Calculated properties

- Pd3Pb2S2 [R-3m]: r2SCAN meta-GGA average volume per atom 20.8 Å³/atom
- ZrSrN₂ [R3̄m, no. 166]: r²SCAN+rVV10 average volume per atom 14.5 Å³/atom
- LiAu2P [I41/amd]: r²SCAN+rVV10 average volume per atom 19.7 Å³/atom
- CuRhBr4 [P2/m]: r²SCAN+rVV10 average volume per atom 23.3 Å³/atom
- C₄H₃ON [P1̄, no. 2]: r²SCAN+rVV10 average volume per atom 8.7 Å³/atom
- MoPtTe [P4/nmm, no. 129]: r²SCAN+rVV10 average volume per atom 19.5 Å³/atom
- HgCu₃TeI₃ [C222₁, no. 20]: r²SCAN+rVV10 average volume per atom 28.8 Å³/atom
- CuHfSiP [P4/nmm, no. 129]: r2SCAN meta-GGA average volume per atom 14.9 Å³/atom